Simulation summary

r²SCAN run on Rb2ThSnS4 [P2/m], neutral Sn vacancy, 32-atom cell finished: mean outward relaxation of the nearest neighbours around the defect = 0.163 angstrom, largest displacement of a host atom = 0.397 angstrom
HSEsol run on Al2TiV(110) slab [P4/mmm, #123], 9.6 Å slab finished: DOS within ~0.2 eV of EF = 0.435 states/eV per atom
GGA-PBEsol run on Cu3La4O4S4 [Fmm2, #42], La_i^{0} center, supercell of 30 atoms (remark: doubtful: it relaxed to a cell whose proportions differ from the given one's by over 8%) finished: DOS within ~0.4 eV of EF = 0.217 states/eV per atom
HSE run on LiNaNb2Se4(10-10) slab [P-3m1, #164], 6.1 Å slab finished: E_vac − E_VBM = 4.81 eV
HSE run on ordered Mg0.5Hg0.5Se(010) slab [Cm, #8], 6.4 Å slab finished: E_vac − E_VBM = 6.25 eV
HISS run on Al2CaZn4 [I4/mmm, #139], Tl_Al center, sublattice concentration 1/8 finished: DOS within ~0.4 eV of EF = 0.323 states/eV per atom
r²SCAN run on Al3O12Sc2Y3 garnet, Sc_Al^{0} center, supercell size: 80 atoms, reference: pure elements finished: formation energy E_f = -0.35 eV
BEEF-vdW run on BrClZr [R3m, #160], 2D slab, number of layers: 1 finished: hole effective mass (harmonic mean over directions) = 0.476 mₑ
r2SCAN+D3(BJ)-ATM run on Ga2In5Sn4 [C2/m, #12], Vac_Sn^{0} center (8-fold site), supercell size: 33 atoms, reference: pure elements finished: formation energy E_f = 0.25 eV
HISS+SOC run on Cd2HgS3 [Cc, #9] finished: computed largest Eg near the Fermi energy = 1.908 eV, computed gap between the highest occupied and lowest unoccupied levels = 1.908 eV
BLYP run on PtAgBi2 [P-3m1], (10-10) surface, 11.5 Å film finished: electron work function = 3.82 eV
GGA-PBEsol run on AsFeTa [P-62m, #189] finished: computed Eg = 0.00 eV
PET-OMat-S (machine-learned potential) run on HfTi2Zn3 [P4/mmm, #123] finished: stiffness matrix element C44 = 87.37 GPa, Hill-averaged Poisson ratio = 0.311
r2SCAN-L run on AgTaZr [P4/nmm, #129] (remark: doubtful: it includes the strain energy of another functional's geometry) finished: formation energy = -0.03 eV/atom
GGA-PBEsol run on CoSi2WZr(100) slab [I-4m2, #119], 5.6 Å slab finished: DOS within ~0.2 eV of EF = 0.816 states/eV per atom, spin polarization near the Fermi level = 1.79 %, maximum site-projected spin moment = 0.265 μB
HSE12s run on AsHfOs [P31m, #157], Vac_Os^{0} center, supercell of 27 atoms finished: DOS within ~0.4 eV of EF = 0.299 states/eV per atom
TM run on Hg4S2SeTe [I-42m, #121] finished: computed gap between the highest occupied and lowest unoccupied levels = 0.000 eV
DFT-LDA run on CsTe2Ti [C2/c, #15], Te_Ti^{0} center, supercell size: 32 atoms, reference: pure elements (remark: doubtful: it includes the strain energy of another functional's geometry) finished: formation energy E_f = 1.64 eV
DFT-LDA run on Ca2HgI4 [R-3m], neutral Hg vacancy, 28-atom cell, from the pure elements (remark: doubtful: it includes the strain energy of another functional's geometry) finished: formation energy E_f = -0.38 eV
HSE run on NiPd [P3m1, #156] finished: computed Eg = 0.00 eV
HSE run on SrCaGe4O10 [P1] finished: 50th-percentile optical transition energy = 11.73 eV
PET-OMat-S (machine-learned potential) run on CoNi2PdTe6 [R3, #146], Mn_Ni center (next to 1 Pd and 6 Te), sublattice concentration 1/6 finished: ΔE_sub = 0.16 eV
GGA-PBEsol run on AuScY2(010) slab [Imm2, #44], 12.7 Å slab finished: DOS within ~0.2 eV of EF = 1.478 states/eV per atom
GGA-PBEsol run on MgPtSn [P-62m, #189] finished: DOS within ~0.2 eV of EF = 0.319 states/eV per atom, G_VRH = 34.58 GPa, E_VRH = 93.29 GPa, stiffness matrix element C11 = 180.5 GPa, stiffness matrix element C12 = 100.2 GPa, stiffness matrix element C13 = 89.03 GPa
HSE run on CGaTi3 [Cmmm, #65], Ti_i^{0} center, supercell of 30 atoms (remark: doubtful: the average over energy may be far from the value at the Fermi level itself, and can even change the other way) finished: DOS within ~0.4 eV of EF = 0.439 states/eV per atom
r2SCAN+SOC run on IrSb5Zr10 [C2, #5], Sc_Zr center (site 4 of 6), sublattice concentration 1/20 (remark: doubtful: it includes the strain energy of another functional's geometry) finished: ΔE_sub = -0.13 eV
r2SCAN+rVV10 run on GeNi6Zn2 [P-62m, #189] finished: DOS within ~0.2 eV of EF = 0.705 states/eV per atom
PET-OMAD-S (machine-learned potential) run on AsNb2Ta(100) slab [I-4, #82], 10.3 Å slab finished: E_surf = 2.17 J/m2
HSE12s run on MnPdTe4, (010) film, about 8 Å thick ({11-20} on the underlying hexagonal axes), with Fe for the outermost Mn (remark: doubtful: this k-mesh is coarse for a metal) finished: electron work function = 4.96 eV
r2SCAN+D3(BJ)-ATM run on Al2Au8Y [C2/m, #12] finished: V/N = 18.0 Å3/atom
GGA-PBEsol run on Zn4Se3Te [I-42m] finished: stiffness matrix element C33 = 84.50 GPa, stiffness matrix element C44 = 37.68 GPa, Hill-averaged Poisson ratio = 0.306, isotropic aggregate VP = 4.228 km s⁻¹, polycrystalline transverse sound velocity = 2.237 km s⁻¹, elastic Debye temperature θD = 259.6 K
r²SCAN run on Ga11Ti4Zn [P4mm, #99] finished: formation energy = -0.39 eV/atom